Computed values

Compound  System  Functional  Remark  Result
α-Ga2O3 (R-3c) with Sn/(Sn+Ga) = 6.25% (2.6×10²¹ cm⁻³)  periodic dopants in the neutral charge state, lattice vectors of the r2SCAN-relaxed undoped host, spin-orbit effects omitted  TASK on r2SCAN geometries  not checked against measurements  Fermi level position above the CBM 1.565 eV
BP (F-43m) with C on 1.56% of the B sites (6.7×10²⁰ cm⁻³)  periodic array of neutral dopants, at the undoped r2SCAN lattice, no spin-orbit coupling  HSE06 on r2SCAN geometries  not checked against measurements  Fermi level position above the CBM (pristine host, same electron density, compensating jellium) 0.201 eV
germanium-doped P6₃mc InN with 2.78% substitution on the indium sublattice (8.9×10²⁰ dopant atoms/cm³)  periodic dopants in the neutral charge state, lattice vectors of the r2SCAN-relaxed undoped host, spin-orbit effects omitted  TASK on r2SCAN geometries  not checked against measurements  penetration of the Fermi level into the rigid conduction band of the undoped host filled with as many electrons 1.530 eV; density of states at E_F with the host bands unperturbed and E_F shifted to give the same electron concentration 1.5e+21 per eV per cm³
Zn2SnO4 (P4122) with Hf replacing 6.25% of the Zn atoms, i.e. 1.5×10²¹ Hf atoms per cm³  neutral impurity under periodic boundary conditions, site surrounded by 6 O, site-symmetry group 2, cell held at the undoped r2SCAN lattice, without spin-orbit coupling  LAK on r2SCAN geometries  not checked against measurements; another form is close in energy, and other methods may prefer it  Fermi level position above the CBM 1.828 eV
InAlP2 (P-4m2) with 6.25% S substitution for P (1.4×10²¹ cm⁻³)  ordered-alloy model without spin-orbit coupling, periodic arrangement of neutral dopant atoms, undoped bulk r2SCAN cell dimensions  TASK on r2SCAN geometries  not checked against measurements; the sampled k-points may miss some valleys  Fermi level position above the CBM (pristine host, same electron density, compensating jellium) 0.306 eV
hexagonal InN (P63mc) with Sn substituting for 6.25% of the In atoms (2.0×10²¹ cm⁻³)  periodic dopants in the neutral charge state, lattice vectors of the r2SCAN-relaxed undoped host, spin-orbit effects omitted  r2SCAN  not checked against measurements  Fermi level position above the CBM (pristine host, same electron density, compensating jellium) 2.067 eV
2H-MoS2 (P63/mmc) containing 2.3×10²¹ cm⁻³ substitutional I_S defects (6.25% of S sites)  bulk layered structure, periodically repeated neutral impurities, r2SCAN+rVV10 lattice of the pure host, spin-orbit coupling not included  LAK on r2SCAN+rVV10 geometries  not checked against measurements  Fermi level position above the CBM (pristine host, same electron density, compensating jellium) 0.183 eV
ZnSe:Br (F-43m, [Br] = 1.4×10²¹ cm⁻³, 6.25% of the Se sublattice)  periodic dopants in the neutral charge state, lattice vectors of the r2SCAN-relaxed undoped host, spin-orbit effects omitted  LAK on r2SCAN geometries  not checked against measurements; the sampled k-points may miss some valleys  Fermi level position above the CBM (pristine host, same electron density, compensating jellium) 1.235 eV
rutile-phase GeO2 (space group P42/mnm) with 1.04% of the O atoms replaced by Cl (7.5×10²⁰ cm⁻³)  periodic dopants in the neutral charge state, lattice vectors of the r2SCAN-relaxed undoped host, spin-orbit effects omitted  TASK on r2SCAN geometries  not checked against measurements  penetration of the Fermi level into the rigid conduction band of the undoped host filled with as many electrons 0.834 eV; density of states at E_F with the host bands unperturbed and E_F shifted to give the same electron concentration 1.6e+21 per eV per cm³
hexagonal ZnO (P63mc) with Hf substituting for 6.25% of the Zn atoms (2.6×10²¹ cm⁻³)  non-SOC calculation, ordered array of charge-neutral dopants, undoped r2SCAN cell parameters, dopant point group 3m  HSE06 on r2SCAN geometries  not checked against measurements; another form is close in energy, and other methods may prefer it  Fermi level position above the CBM (pristine host, same electron density, compensating jellium) 2.627 eV
Zn2SnO4 (P4122) with F on 6.25% of the O sites (3.1×10²¹ cm⁻³)  periodic array of neutral dopants, site beside 3 Zn and 1 Sn, at the undoped r2SCAN lattice, site symmetry 1, no spin-orbit coupling  TASK on r2SCAN geometries  not checked against measurements; another form is close in energy, and other methods may prefer it  penetration of the Fermi level into the rigid conduction band of the undoped host filled with as many electrons 1.801 eV; density of states at E_F with the host bands unperturbed and E_F shifted to give the same electron concentration 3.8e+21 per eV per cm³
AlP:S (F-43m, [S] = 1.5×10²¹ cm⁻³, 6.25% of the P sublattice)  periodic dopants in the neutral charge state, lattice vectors of the r2SCAN-relaxed undoped host, spin-orbit effects omitted  TASK on r2SCAN geometries  not checked against measurements  Fermi level position above the CBM 0.549 eV